Formula & Space group & Case & Theory & Theoretical energy band gap [eV] \\
\hline
D019 Fe3Sn & P63/mmc & +1% uniaxial strain along [1-100] & HSE12 & 0.0 \\
Mg1 Zr1 & P4/nmm, tetragonal & - & hybrid DFT (HSE06) & 0.0 \\
Ca6 S5 Se1 & C2/m, monoclinic & - & hybrid DFT (HSE06) & 3.3 \\
Ta1 W3 & Cmcm, orthorhombic & - & hybrid DFT (HSE06) & 0.0 \\